Relaxed structures from a DFT study of these cases:
- MoCl5 adsorbed on a full inhibitor layer of (dimethylamino)trimethylsilane (bound by SiMe3(NMe2) → SiC5H14N* + H*; 2.7 per nm²) on bare CoSi2(111), ending in a Si-Co-Si trilayer
- the reaction MoCl5 → MoCl4* + Cl* at a full inhibitor layer of (dimethylamino)trimethylsilane (bound by SiMe3(NMe2) → SiC5H14N* + H*; 2.7 per nm²) on bare CoSi2(111), ending in a Si-Co-Si trilayer
- MoCl5 adsorbed on a full inhibitor layer of (dimethylamino)trimethylsilane (bound by SiMe3(NMe2) → SiC5H14N* + H*; 2.7 per nm²), less one molecule per cell, on bare CoSi2(111), ending in a Si-Co-Si trilayer
- the reaction MoCl5 → MoCl4* + Cl* at a full inhibitor layer of (dimethylamino)trimethylsilane (bound by SiMe3(NMe2) → SiC5H14N* + H*; 2.7 per nm²), less one molecule per cell, on bare CoSi2(111), ending in a Si-Co-Si trilayer

They can include metastable forms and reference structures, such as a clean host or a free molecule. Learned potentials proposed many of the starting structures, and made any amorphous part.

A slab (C15Cl5Co27H45MoN3Si57, net moment 1.6 μB), relaxed in r2SCAN+rVV10 with the first 27 atoms held:
153
Lattice="11.2586 0 0 -5.6293 9.7502 0 0 0 30" pbc="T T F"
Si 0 0 6
Si 3.753 0 6
Si 7.506 0 6
Si -1.876 3.25 6
Si 1.876 3.25 6
Si 5.629 3.25 6
Si -3.753 6.5 6
Si 0 6.5 6
Si 3.753 6.5 6
Co 0 2.167 6.766
Co 3.753 2.167 6.766
Co 7.506 2.167 6.766
Co -1.876 5.417 6.766
Co 1.876 5.417 6.766
Co 5.629 5.417 6.766
Co -3.753 8.667 6.766
Co 0 8.667 6.766
Co 3.753 8.667 6.766
Si 1.876 1.083 7.532
Si 5.629 1.083 7.532
Si 9.382 1.083 7.532
Si 0 4.333 7.532
Si 3.753 4.333 7.532
Si 7.506 4.333 7.532
Si -1.876 7.583 7.532
Si 1.876 7.583 7.532
Si 5.629 7.583 7.532
Si 0 2.172 9.034
Si 3.75 2.182 9.041
Si 7.516 2.166 9.04
Si -1.854 5.406 9.038
Si 1.884 5.413 9.042
Si 5.627 5.425 9.05
Si -3.75 8.677 9.047
Si 0.011 8.663 9.045
Si 3.74 8.656 9.028
Co 5.636 1.096 9.837
Co 9.386 1.065 9.821
Co 7.521 4.334 9.832
Co -1.861 7.567 9.846
Co 5.624 7.599 9.831
Co 1.881 1.105 9.858
Co 0.019 4.333 9.854
Co 3.757 4.335 9.871
Co 1.87 7.57 9.85
Si 3.764 0.003 10.529
Si 0.008 0.014 10.631
Si -1.861 3.241 10.59
Si 5.634 3.26 10.6
Si 3.75 6.499 10.626
Si 7.499 6.499 10.561
Si 1.88 9.742 10.606
Si 1.888 3.267 10.672
Si 0.011 6.482 10.663
Si 5.627 1.103 12.137
Si 9.372 1.095 12.082
Si 7.546 4.326 12.118
Si -1.863 7.534 12.136
Si 1.841 7.535 12.146
Si 5.624 7.628 12.099
Si 1.885 1.131 12.158
Si 0.023 4.334 12.152
Si 3.709 4.357 12.207
Co -3.754 6.512 12.834
Co -1.883 9.716 12.777
Co -0.007 0.037 12.946
Co -1.843 3.249 12.866
Co 5.644 3.265 12.881
Co 3.761 6.546 12.936
Co 1.876 9.733 12.897
Co 1.876 3.286 13.029
Co -0.027 6.458 13.039
Si 5.642 5.437 13.41
Si 7.537 2.154 13.504
Si -3.776 8.678 13.455
Si -0.005 8.672 13.452
Si 3.762 8.719 13.538
Si -0.014 2.17 13.574
Si 3.789 2.146 13.666
Si -1.958 5.365 13.741
Si 1.955 5.47 13.821
H 3.686 7.26 14.376
H 1.328 2.938 14.455
H -0.566 6.184 14.464
H 4.761 0.757 15.457
H 7.946 4.271 15.505
C 3.944 1.488 15.56
C -2.776 5.227 15.598
H 4.865 5.855 15.583
H 3.004 0.945 15.679
H 7.755 6.032 15.662
C 2.017 5.658 15.834
H 5.771 3.481 15.861
H -0.418 3.982 15.92
H 1.017 6.008 16.093
H 1.241 9.347 16.065
H 2.127 4.617 16.164
H 9.514 0.177 16.301
N 3.019 6.487 16.415
C 4.306 5.867 16.55
H 5.046 8.623 16.513
N 4.172 2.374 16.642
H -3.69 7.886 16.647
H 6.246 1.981 16.659
C 5.541 2.823 16.717
N -1.875 5.28 16.681
H 0.363 7.962 16.718
H -2.013 8.447 16.705
H 1.124 2.386 16.8
C -1.031 4.116 16.825
H 4.205 4.829 16.859
C 1.133 8.703 16.942
H -1.611 3.192 16.955
C 4.198 9.13 16.982
H 1.424 0.698 17.206
H 4.929 6.401 17.268
C -2.808 7.976 17.29
Si 2.789 7.964 17.381
C 1.492 1.719 17.585
H 5.733 3.363 17.645
H -0.362 4.229 17.678
H 0.776 9.316 17.773
H 4.557 9.605 17.899
Si -2.302 6.338 18.03
Si 3.201 2.225 18.127
H -3.083 8.655 18.1
H 6.647 5.496 18.269
H 0.806 1.787 18.434
H 2.558 4.62 18.493
H 0.096 6.661 18.577
H 4.316 0.077 18.742
Cl 8.077 1.744 18.84
C 7.489 5.651 18.949
C 3.114 3.851 19.031
C -0.818 6.472 19.141
C 2.895 7.51 19.187
C 4.041 0.999 19.256
H 4.098 4.25 19.289
H 7.702 4.696 19.43
H 3.871 7.081 19.431
H 2.13 6.803 19.508
H 4.95 1.441 19.675
H -0.676 5.562 19.729
H 7.161 6.342 19.731
H -0.945 7.295 19.849
H 2.794 8.416 19.79
H 2.594 3.67 19.977
H 3.389 0.742 20.096
Cl 10.66 0.743 20.547
Mo 8.626 1.861 21.047
Cl 6.598 2.986 21.433
Cl -1.472 3.645 21.774
Cl 8.023 0.199 22.419

A slab (C15Cl5Co27H45MoN3Si57, net moment 2 μB), relaxed in r2SCAN+rVV10 with the first 27 atoms held:
153
Lattice="11.2586 0 0 -5.6293 9.7502 0 0 0 30" pbc="T T F"
Si 0 0 6
Si 3.753 0 6
Si 7.506 0 6
Si -1.876 3.25 6
Si 1.876 3.25 6
Si 5.629 3.25 6
Si -3.753 6.5 6
Si 0 6.5 6
Si 3.753 6.5 6
Co 0 2.167 6.766
Co 3.753 2.167 6.766
Co 7.506 2.167 6.766
Co -1.876 5.417 6.766
Co 1.876 5.417 6.766
Co 5.629 5.417 6.766
Co -3.753 8.667 6.766
Co 0 8.667 6.766
Co 3.753 8.667 6.766
Si 1.876 1.083 7.532
Si 5.629 1.083 7.532
Si 9.382 1.083 7.532
Si 0 4.333 7.532
Si 3.753 4.333 7.532
Si 7.506 4.333 7.532
Si -1.876 7.583 7.532
Si 1.876 7.583 7.532
Si 5.629 7.583 7.532
Si 0.012 2.185 9.039
Si 3.764 2.194 9.044
Si 7.495 2.168 9.037
Si -1.869 5.396 9.039
Si 1.897 5.407 9.03
Si 5.618 5.401 9.031
Si -3.74 8.668 9.05
Si 0.018 8.675 9.044
Si 3.732 8.652 9.035
Co 9.379 1.078 9.792
Co 0.013 4.34 9.839
Co 1.881 7.567 9.834
Co 5.618 7.578 9.834
Co 1.894 1.095 9.864
Co 5.627 1.106 9.867
Co 3.776 4.335 9.879
Co 7.495 4.316 9.852
Co -1.86 7.57 9.865
Si 3.765 0.003 10.536
Si 11.248 0.004 10.483
Si 7.497 6.485 10.475
Si -1.865 3.249 10.563
Si 1.894 3.273 10.639
Si 0.026 6.488 10.635
Si 3.754 6.496 10.64
Si 1.888 9.746 10.57
Si 5.631 3.252 10.688
Si 9.371 1.078 12.064
Si 7.533 4.324 12.147
Si -0.01 4.365 12.116
Si 1.907 7.586 12.096
Si 5.609 7.647 12.131
Si 1.946 1.141 12.178
Si 5.634 1.153 12.168
Si 3.776 4.311 12.168
Si -1.803 7.54 12.172
Co 0.02 0.063 12.744
Co -3.738 6.524 12.714
Co -1.859 3.246 12.837
Co -1.839 9.726 12.809
Co 1.891 9.745 12.848
Co 1.891 3.294 12.973
Co 0.068 6.48 12.999
Co 3.782 6.547 12.994
Co 5.652 3.25 13.056
Si -0.015 2.19 13.437
Si 5.685 5.516 13.428
Si -3.759 8.676 13.418
Si 0.053 8.678 13.449
Si 7.603 2.118 13.474
Si 1.935 5.431 13.498
Si 3.786 8.745 13.579
Si 3.746 2.11 13.749
Si -1.874 5.396 13.65
H 1.254 2.986 14.361
H 3.185 6.175 14.429
H 0.053 7.263 14.385
Cl 5.719 4.337 15.247
H 5.986 1.141 15.358
C -2.16 5.639 15.611
H 2.552 1.387 15.725
C 3.428 2.06 15.685
H -2.207 6.731 15.707
H -0.471 1.93 15.833
H 8.1 5.239 15.78
Cl -4.097 8.603 15.824
H 3.049 3.066 15.899
H 0.717 5.625 15.923
Cl 3.837 8.979 15.883
H -0.63 9.538 15.937
H 8.02 2.634 16.002
C 5.436 0.764 16.226
H 0.809 2.96 16.496
N -1.244 5.097 16.551
N 4.448 1.718 16.663
C -0.104 2.418 16.743
C -0.009 5.81 16.735
H -0.186 6.894 16.766
H 6.169 0.579 17.013
H 2.978 6.506 17.044
C 8.163 2.854 17.063
H 4.246 5.215 17.29
H 0.142 1.618 17.439
H 7.353 3.501 17.396
Si -1.418 3.566 17.383
Mo 5.471 7.661 17.397
C 3.925 6.233 17.503
H 8.088 1.906 17.602
H 0.459 5.51 17.676
H 1.609 8.256 17.658
H 2.83 3.781 18.308
Cl 7.263 6.454 18.255
Si 4.093 1.631 18.373
H -2.973 9.356 18.427
H 2.521 9.567 18.411
H 1.738 2.408 18.51
C 1.909 8.689 18.614
H -1.279 8.907 18.55
C 2.709 2.81 18.795
N 4.125 6.662 18.853
Cl 5.437 9.458 18.874
C -2.02 9.645 18.872
H 6.014 3.074 19.092
H 0.995 9.006 19.124
C -1.211 3.816 19.225
H 5.374 4.997 19.212
H 6.414 1.383 19.297
C 5.603 2.107 19.377
H -0.185 4.029 19.527
H 1.61 5.279 19.465
H -1.854 4.62 19.591
H -1.505 2.889 19.729
Si 2.749 7.481 19.73
C 4.737 5.673 19.77
H 2.692 2.974 19.876
H -2.13 9.556 19.957
C 1.559 6.108 20.172
H 0.532 6.483 20.161
H 3.956 5.094 20.267
H 5.318 2.159 20.433
H 5.348 6.188 20.509
H 4.041 9.077 21.147
H 1.751 5.7 21.166
C 3.354 8.25 21.309
H 2.477 8.626 21.846
H 3.835 7.518 21.961

A slab (C10Cl5Co27H30MoN2Si56, net moment 1.7 μB), relaxed in r2SCAN+rVV10 with the first 27 atoms held:
131
Lattice="11.2586 0 0 -5.6293 9.7502 0 0 0 27.5" pbc="T T F"
Si 0 0 6
Si 3.753 0 6
Si 7.506 0 6
Si -1.876 3.25 6
Si 1.876 3.25 6
Si 5.629 3.25 6
Si -3.753 6.5 6
Si 0 6.5 6
Si 3.753 6.5 6
Co 0 2.167 6.766
Co 3.753 2.167 6.766
Co 7.506 2.167 6.766
Co -1.876 5.417 6.766
Co 1.876 5.417 6.766
Co 5.629 5.417 6.766
Co -3.753 8.667 6.766
Co 0 8.667 6.766
Co 3.753 8.667 6.766
Si 1.876 1.083 7.532
Si 5.629 1.083 7.532
Si 9.382 1.083 7.532
Si 0 4.333 7.532
Si 3.753 4.333 7.532
Si 7.506 4.333 7.532
Si -1.876 7.583 7.532
Si 1.876 7.583 7.532
Si 5.629 7.583 7.532
Si -0.01 2.168 9.03
Si 3.751 2.183 9.043
Si 7.517 2.168 9.034
Si -1.868 5.391 9.04
Si 1.882 5.411 9.044
Si 5.629 5.417 9.047
Si -3.769 8.67 9.045
Si 0.018 8.663 9.049
Si 3.752 8.671 9.029
Co 1.867 1.095 9.84
Co 5.642 1.091 9.844
Co 9.381 1.081 9.839
Co 0.011 4.323 9.847
Co 7.516 4.323 9.839
Co -1.874 7.565 9.823
Co 5.616 7.59 9.842
Co 3.757 4.337 9.874
Co 1.89 7.58 9.859
Si 3.754 -0.001 10.504
Si -0.003 0.006 10.643
Si 7.514 0 10.63
Si -1.865 3.246 10.641
Si 5.631 3.258 10.618
Si 0.01 6.487 10.585
Si 7.496 6.491 10.585
Si 1.887 3.257 10.654
Si 3.757 6.492 10.661
Si 1.862 1.103 12.134
Si 5.635 1.104 12.145
Si 9.371 1.102 12.106
Si 0.019 4.316 12.14
Si 7.522 4.314 12.124
Si -1.876 7.54 12.112
Si 5.62 7.606 12.12
Si 3.715 4.344 12.203
Si 1.901 7.568 12.152
Co -1.892 9.718 12.745
Co 7.513 0 12.939
Co 5.623 3.256 12.908
Co 0.006 6.481 12.868
Co 7.501 6.499 12.873
Co -0.01 0.022 12.954
Co -1.855 3.248 12.953
Co 1.868 3.241 12.995
Co 3.772 6.516 13.008
Si -0.018 8.67 13.417
Si -1.906 5.408 13.547
Si 5.668 5.415 13.499
Si -3.767 8.663 13.475
Si 3.764 2.113 13.635
Si -0.017 2.158 13.603
Si 7.514 2.186 13.578
Si 3.769 8.714 13.592
Si 1.88 5.437 13.702
H 1.362 2.903 14.437
H 3.748 7.237 14.419
C 3.89 1.5 15.546
H 3.128 0.723 15.615
H 4.885 1.032 15.58
H -0.736 7.375 15.667
H 5.073 3.895 15.784
C 1.662 5.454 15.784
H 0.603 5.217 15.894
H 2.279 4.561 15.956
H 1.545 9.723 16.062
H 4.099 6.109 16.15
N 3.709 2.49 16.54
N 2.078 6.552 16.526
H 1.099 0.601 16.569
Cl 6.82 7.185 16.567
H 0.45 2.25 16.658
C 4.867 3.332 16.715
C -0.705 7.374 16.76
H 5.777 2.751 16.915
C 3.48 6.578 16.915
H -1.112 6.419 17.102
H 3.831 7.6 17.058
H -1.387 8.155 17.102
C 1.581 9.432 17.112
C 0.997 1.48 17.209
Si 1.009 7.681 17.402
H 4.719 4.038 17.526
H 2.599 9.595 17.476
H 6.561 0.357 17.679
Cl 8.264 4.532 17.68
Si 2.599 2.137 17.893
H 3.635 6.037 17.857
H 0.372 1.174 18.053
H 1.773 4.458 18.27
H -1.935 9.726 18.412
Mo 7.138 6.378 18.679
C 2.272 3.689 18.862
C 3.436 0.874 18.978
C 1.184 7.316 19.22
H 3.168 4.121 19.311
H 4.354 1.275 19.418
H 0.801 6.328 19.481
H 2.226 7.381 19.543
Cl 5.885 8.214 19.487
H 1.597 3.429 19.683
H 2.775 0.559 19.789
Cl 5.775 4.963 19.8
Cl -2.308 6.983 19.848
H 0.617 8.053 19.794

A slab (C10Cl5Co27H30MoN2Si56, net moment 2.1 μB), relaxed in r2SCAN+rVV10 with the first 27 atoms held:
131
Lattice="11.2586 0 0 -5.6293 9.7502 0 0 0 27.5" pbc="T T F"
Si 0 0 6
Si 3.753 0 6
Si 7.506 0 6
Si -1.876 3.25 6
Si 1.876 3.25 6
Si 5.629 3.25 6
Si -3.753 6.5 6
Si 0 6.5 6
Si 3.753 6.5 6
Co 0 2.167 6.766
Co 3.753 2.167 6.766
Co 7.506 2.167 6.766
Co -1.876 5.417 6.766
Co 1.876 5.417 6.766
Co 5.629 5.417 6.766
Co -3.753 8.667 6.766
Co 0 8.667 6.766
Co 3.753 8.667 6.766
Si 1.876 1.083 7.532
Si 5.629 1.083 7.532
Si 9.382 1.083 7.532
Si 0 4.333 7.532
Si 3.753 4.333 7.532
Si 7.506 4.333 7.532
Si -1.876 7.583 7.532
Si 1.876 7.583 7.532
Si 5.629 7.583 7.532
Si 3.776 2.162 9.045
Si 7.5 2.163 9.036
Si -1.867 5.414 9.036
Si 5.615 5.408 9.035
Si -3.756 8.672 9.039
Si 0.02 8.676 9.042
Si 3.747 8.668 9.042
Si -0.004 2.167 9.054
Si 1.892 5.435 9.051
Co 1.886 1.087 9.838
Co 9.358 1.079 9.849
Co 0.01 4.342 9.836
Co 3.761 4.324 9.837
Co 7.502 4.332 9.812
Co -1.872 7.584 9.822
Co 5.623 7.573 9.834
Co 5.664 1.073 9.876
Co 1.887 7.61 9.879
Si 0 0.004 10.526
Si 3.76 0.002 10.536
Si -1.87 3.251 10.53
Si -3.75 6.496 10.475
Si 1.884 3.254 10.607
Si 5.635 3.251 10.568
Si 0.012 6.504 10.555
Si 3.748 6.484 10.611
Si 7.511 0 10.701
Si 9.372 1.08 12.128
Si 3.752 4.31 12.126
Si 0.08 4.351 12.133
Si 7.491 4.37 12.085
Si 5.575 7.544 12.127
Si -1.856 7.612 12.103
Si 1.902 1.105 12.16
Si 5.658 1.083 12.174
Si 1.877 7.615 12.178
Co -3.752 6.536 12.723
Co -0.004 0.011 12.804
Co 3.759 0.015 12.799
Co -1.854 3.278 12.797
Co 5.626 3.261 12.849
Co 0.009 6.534 12.831
Co 1.923 3.249 12.937
Co 3.687 6.437 12.94
Co 7.55 0.024 13.122
Si 0.008 2.16 13.449
Si 7.528 2.287 13.415
Si -1.885 5.444 13.371
Si 5.647 5.435 13.543
Si 3.86 8.586 13.521
Si -3.756 8.695 13.462
Si -0.052 8.668 13.497
Si 3.807 2.151 13.755
Si 1.773 5.398 13.759
H 2.362 3.108 14.378
H 3.271 6.122 14.379
Cl 8.204 0.486 15.46
H 0.375 4.417 15.545
H 4.622 0.731 15.638
C 1.21 5.109 15.645
Cl 5.846 5.594 15.628
H 1.977 7.743 15.644
Mo 4.936 9.438 15.561
C 3.986 1.623 15.715
Cl -0.136 2.006 15.688
H 6.308 2.846 15.732
Cl -3.951 8.669 15.688
H 2.964 1.305 15.935
H 2.091 4.549 16.017
H -2.365 5.643 16.135
N 0.869 6.189 16.494
C 1.916 7.173 16.581
N 4.472 2.528 16.696
C 5.919 2.582 16.725
H 2.897 6.711 16.74
H -1.195 8.468 16.748
H -1.633 4.185 16.819
H 6.347 1.61 17.003
C -1.895 5.224 17.03
H 6.274 3.34 17.425
H 1.746 7.884 17.388
Si -0.465 6.266 17.616
H 1.326 2.921 17.708
C -0.989 8.055 17.739
Cl 4.681 8.535 17.692
H -2.66 5.214 17.812
H 1.817 1.243 17.991
H 3.153 5.219 18.119
H -0.224 8.676 18.21
C 1.964 2.277 18.312
Si 3.742 2.82 18.279
H -1.902 8.147 18.334
H 4.858 5.045 18.517
C 3.864 4.631 18.7
H 1.613 2.346 19.346
H 0.334 4.617 19.296
C 0.083 5.68 19.308
H 4.605 0.762 19.371
C 4.682 1.834 19.563
H 5.741 2.093 19.604
H 0.968 6.226 19.645
H 3.631 4.784 19.758
H -0.704 5.83 20.052
H 4.258 2.024 20.553
